When a recoiling Te atom in Sb2Te3 (tetradymite structure, bonded to 3 Sb, 140-atom cell at 0 K, at r2SCAN+rVV10's lattice, kicked along [-1 0.34 0.66 -0.45], 100° from pointing at a bonded neighbour, on a line that passes 1.7 Å from the Te atom 3.5 Å ahead, one trajectory after a recoil of 17.2 eV) is calculated with RPBE on r2SCAN geometries (remark: not checked against measurements), the excess energy of the relaxed damaged cell over the undamaged cell is 2.59 eV.
When a recoiling O atom in InGaZnO4 (layered, Ga/Zn-ordered structure, axes b < a < c, bonded to 2 Ga and 2 Zn, 182-atom cell at 0 K, kicked along [0.73 1 0.09], 38° from pointing at a bonded neighbour, on a line that passes 0.5 Å from the O atom 3.2 Å ahead) is calculated with r2SCAN molecular dynamics (remark: not checked against measurements), the excess energy of the relaxed damaged cell over the undamaged cell following a recoil of 15.7 eV is 5.80 eV and the excess energy of the relaxed damaged cell over the undamaged cell following a recoil of 17.2 eV is 5.80 eV.
We ran r2SCAN molecular dynamics on the Si PKA in Si₂N₂O (sinoite structure, c < b < a, PKA with 3 N and 1 O nearest neighbours, 200 atoms at 0 K, launch direction about 3° from a bond, pointing toward that neighbour, 3° from the closest bond, 97° from c, closest pass 0.1 Å to the O atom 1.6 Å ahead) (remark: not checked against measurements) and found that its excess energy of the relaxed damaged cell over the undamaged cell following a recoil of 32.6 eV is 7.38 eV and its excess energy of the relaxed damaged cell over the undamaged cell following a recoil of 35.7 eV is 8.16 eV.
We ran HSE06 on r2SCAN geometries on a recoiling B atom in BN (F-43m) (bonded to 4 N, 184-atom cell at 0 K, kicked along [1 1 0.17], 28° from pointing at a bonded neighbour, on a line that passes 0.3 Å from the B atom 2.5 Å ahead, one trajectory after a recoil of 51.4 eV) (remark: not checked against measurements) and found that its excess energy of the relaxed damaged cell over the undamaged cell is 14.42 eV.